Calculated properties

When the ionizing electron–SiH2(OH) collision in the gas phase that yields the SiH2 cation, a neutral OH fragment and 2 free electrons is calculated with CCSD(T)//ωB97X-D3(BJ) (remark: not checked against measurements), the thermochemical threshold energy at 0 K is 13.33 eV. We ran rev-vdW-DF2//r2SCAN+rVV10 on the reaction RuO4 → RuO3* + O* at a full inhibitor layer of diethyl sulfide (bound by Et2S → C4H9S* + ½ H2; 2.7 per nm²) on clean Cu(111) surface (surface cell area 1.48 nm²) (remark: not checked against measurements; from a constrained structure, not a true saddle; the inhibitors move aside, over an unknown barrier) and found that its transition-state energy (relative to the separated reactants) is -1.97 eV, its activation barrier (from the adsorbed state) is 0.68 eV and its shift of the transition-state energy by the inhibitor (inhibited less uninhibited surface, each at its best site) is -0.17 eV. When gaseous AlMe2(NEt2) (name: (diethylamido)dimethylaluminium) is calculated with ωB97M-V//ωB97X-D3(BJ) (remark: not checked against measurements), the adiabatic ionization energy is 7.42 eV. We ran rev-vdW-DF2 on the band of the antisymmetric C-H stretch of CH3 bonded to N (the 3rd highest in wavenumber of 3 such; 4 modes per cell) at the reacting site after the step O-H* + Hf(NEtMe)4 → O-Hf(NEtMe)3* + HNEtMe on Ge(100)-(2×1) surface made up of H–Ge–Ge–OH dimers with all OH groups on one side of the row (1.3 nm² surface cell) (remark: not checked against measurements; the product may have lower forms) and found that its infrared intensity (per cell, field normal to the surface) is 22 km/mol. We ran RPBE//rev-vdW-DF2 on CH3C(O)2CHC(CH)O adsorbed on Ru(10-11) (remark: the same calculation in rev-vdW-DF2 missed its lab check) and found that its formation energy (against CH4(g), H2O(g) and H2(g)) is 7.27 eV. When the reaction PH3(g) → PH2* + H* (dissociative adsorption; PH2 goes to the Si atom and H to the C atom) at the two atoms of one dimer (bare Si and bare C) on clean Si(001)-(2×1) (2.36 nm² supercell) is calculated with transition-state theory on r2SCAN+rVV10 (remark: this method missed its lab check on barriers), the log10 of the rate of crossing the barrier in s⁻¹ (from the gas at 1 Torr, per free site, 400 °C) is 4.2, the log10 of the rate of crossing the barrier in s⁻¹ (from the gas at 1 Torr, per free site, 600 °C) is 3.9, the log10 of the rate of crossing the barrier in s⁻¹ (from the gas at 1 Torr, per free site, 800 °C) is 3.7 and the log10 of the rate of crossing the barrier in s⁻¹ (from the gas at 1 Torr, per free site, 1000 °C) is 3.6. When NbPS [Immm] (r2SCAN structure, axes a < b < c) is calculated with LAK + Boltzmann transport with a constant mean free path (remark: not checked against measurements), the transverse orbital magnetoresistance Δρ/ρ (averaged over three axes, with field times mean free path at 100 T nm) is 1.2 %, the transverse orbital magnetoresistance Δρ/ρ (averaged over three axes, with field times mean free path at 1000 T nm) is 43 %, the longitudinal orbital magnetoresistance Δρ/ρ (averaged over three axes, with field times mean free path at 100 T nm) is 0.37 % and the longitudinal orbital magnetoresistance Δρ/ρ (averaged over three axes, with field times mean free path at 1000 T nm) is 9.7 %. When the reaction Si3H8(g) → SiH(SiH3)2* + H* (dissociative adsorption) at two neighbouring rebonded atoms at a step's foot (bare Si and bare Si) on rebonded SB steps on clean Si(001)-(2×1) (4.73 nm² supercell) is calculated with rev-vdW-DF2//r2SCAN+rVV10 (remark: not checked against measurements; other bonds change too; the steps were kept buckled, though a level form with spins is lower in some methods), the adsorption energy before reaction (negative if bound) is -0.86 eV.